Calculated properties

CuInP2S6-type monolayer of CuGaP2S6 in its polar form, the polar form is taken with its dipole pointing up, in an applied vertical field D/ε0, positive upward, atoms held fixed, steps are vacuum above minus below, without the applied field's own drop by DFT-LDA (remark: not checked against measurements) => electrostatic potential jump at a displacement field of -2 V/nm -589.0 mV, electrostatic potential jump at a displacement field of -1 V/nm -77.3 mV, electrostatic potential jump at a displacement field of -0.4 V/nm 229.7 mV, electrostatic potential jump at a displacement field of 0 V/nm 434.3 mV, electrostatic potential jump at a displacement field of 0.4 V/nm 638.9 mV, electrostatic potential jump at a displacement field of 1 V/nm 945.8 mV